| Compound | Space group | System | Functional | Remark | Result | experimental value |
|---|---|---|---|---|---|---|
| tetragonal Mn2AgSnSe4 | I-42m, tetragonal | - | r²SCAN | - | density of states within about 0.4 eV of the Fermi level 0.326 states/eV per atom; largest spin moment on one atom 4.174 μB | - |
| trigonal MgSc2SnO6 | P-3m1, trigonal | - | MACE-MPA-0 (machine-learned potential) | doubtful: it relaxed to a cell whose proportions differ from the given one's by over 8% | shear modulus (Hill average) 28.37 GPa; Young's modulus (Hill average) 72.13 GPa; elastic constant C11 180.1 GPa; elastic constant C12 89.11 GPa; elastic constant C13 37.58 GPa; elastic constant C33 26.94 GPa | - |
| orthorhombic V3SiC | Cmcm, orthorhombic | (1 1 0) surface plane, thickness t = 11.5 Å | r2SCAN+rVV10 | - | surface energy 3.36 J/m2 | - |
| monoclinic silver tetrachloroaurate | C2/c, monoclinic | two-dimensional structure, 1L | HSE06+D3 | - | ionization potential 7.85 eV | - |
| monoclinic TiZr4In | P2/m, monoclinic | - | HISS | - | calculated band gap 0.00 eV | - |
| tetragonal Hf5Pd3 | P4/mmm, tetragonal | (1 1 0) surface plane, thickness t = 6.9 Å | r2SCAN+SOC | - | calculated band gap 0.00 eV | - |
| TiO2 | I4/m | - | HSE | - | calculated widest gap near the Fermi level 3.117 eV; calculated gap between filled and empty levels 3.117 eV | TiO2 (phase not stated): band gap 3.0 eV (bulk) |
| ThSnI6 | P-31c | Y substituting for Th, 1 in 4 | r²SCAN | - | substitution energy 1.00 eV | - |
| rhombohedral Sc4PdNi2Cu | R-3m, rhombohedral | Zn atom occupying a Pd lattice site, 1 in every 4 substituted | r²SCAN | - | substitution energy 1.07 eV | - |
| monoclinic Pb2CdSeTe2 | C2/m, monoclinic | (1 1 0) surface plane, thickness t = 8.3 Å | LDA | - | ionization potential 4.93 eV | - |
| Mg3Ir2RhIn3 | P-62m | (10-10) surface, 19.9 Å film | r²SCAN | - | work function 4.12 eV | - |
| CuBC4N4 | P-43m | Bi substituting for C, 1 in 16 | rev-vdW-DF2+U | doubtful | net spin moment of the cell 0.334 μB; largest spin moment on one atom 0.080 μB | - |